When the GeH<sub>2</sub>(GeH<sub>3</sub>)-GeH<sub>3</sub> + H<sub>2</sub>O<sub>2</sub> reaction in water (Ge–Ge bond oxidation, Ge cluster model) (one-step oxidation, [etchant] = 1 M, 3 extra explicit H2O) is calculated with PBE0-D3(BJ)/SMD//B3LYP-D4 (remark: this method missed its lab check), the Gibbs free energy of activation from the separated reactants, 2 × Ge–O formed, Ge–Ge and O–O broken, T = 25 °C is 167.7 kJ mol⁻¹.

We ran LC-ωPBE-D3(BJ)/SMD//B3LYP-D4 on OH⁻ attack on Si(SiH<sub>3</sub>)<sub>3</sub>–Cl (molecular model of silicon after a halogen etch) in water with rupture of the Si–Cl bond (1 M etchant, no further explicit water, direct path not via an adduct) (remark: this method missed its lab check; no saddle was found, so a constrained structure stands in for it; with so few waters the separated reactants lie too high, so the etchant seems too reactive) and found that its ΔG‡ relative to separated reactants (Si-O forming, Si-Cl breaking, 25 °C) is 26.1 kJ mol⁻¹.